First-principles data

| Crystal | Symmetry | Case | Theory | Result |
|---|---|---|---|---|
| monoclinic Al$_{4}$GaAs$_{2}$Sb$_{3}$(010) surface | Cm, monoclinic | 8.4 Å thick film | r2SCAN+rVV10 | EA 4.1 eV |
| tetragonal Rh$_{2}$MnSb(100) surface | - | 4.1 Å thick film | HSE06 | net spin moment 1.3 μB/atom |
| triclinic Al$_{5}$Ag$_{4}$ | P$\bar{1}$, triclinic | palladium dopant on a silver site (Pd$_{Ag}$) (site 1 of 2), 1 out of 16 | LDA | D(E) averaged from about 0.4 eV below to about 0.4 eV above E$_{F}$ 0.321 states/eV per atom |
| trigonal Pd$_{2}$LaBaP$_{2}$(11$\bar{2}$0) surface | P$\bar{3}$m1, trigonal | 4.2 Å thick film | MACE-MPA-0 (machine-learned potential) | surface energy per unit area 1.0 J m-2 |